Simulation summary

formula & symmetry & case & experimental value & method & remark & result \\
\hline
ordered InAs₀.₄Sb₀.₆ & No. 8 & (010)-oriented surface, 4.5 Å film & bulk InAs0.4Sb0.6 (alloy, F-43m): optical gap = 0.1 eV (298 K, approximate composition of gap minimum; may be raised by Moss-Burstein shift, optical absorption) & HSE12 & - & calculated E_gap 2.0 eV \\
Fe₄RhPt & No. 216 & neutral point defect Fe_Rh, 24-atom cell & - & r²SCAN & - & electronic DOS in a window of about ±0.4 eV centered on the Fermi energy 0.644 states/eV per atom; spin polarization near EF -56.39 %; M_tot per cell 51.41 μ_B; maximum atom-resolved spin moment 3.240 μ_B \\
Nb₂MoRu & No. 123 & neutral point defect Mo_Ru, 32-atom cell, from the pure elements & - & r²SCAN & - & formation enthalpy 0.3 eV \\
Y₂Cu₂Te & No. 187 & - & - & rVV10 & - & electronic DOS in a window of about ±0.4 eV centered on the Fermi energy 0.645 states/eV per atom \\
Ca₃Cu₄ & No. 148 & neutral point defect Caᵢ, 28-atom cell & - & HSE & doubtful: the cell, or its vacuum, may be too small for this result & electronic DOS in a window of about ±0.4 eV centered on the Fermi energy 0.416 states/eV per atom \\
Cs₂LaLuS₄ & No. 164 & - & - & RS-DDH & - & calculated widest DOS gap near the Fermi level EF 3.659 eV; calculated HOMO-LUMO gap 3.659 eV \\
Na₂Ba₂UO₂S₄ & No. 2 & point defect P_O, 1 in 6 & - & vdW-DF2 & - & M_tot per cell 1 μ_B; maximum atom-resolved spin moment 0.962 μ_B \\
AgH₃NBr & No. 11 & point defect Pb_Ag, 1 in 8 & - & r²SCAN & - & unit cell dimension a 4.270 Å; unit cell dimension b 5.969 Å; lattice parameter c 6.978 Å; average distance from the dopant site to its nearest neighbor 2.557 Å; relative change in volume per atom 4.425 % \\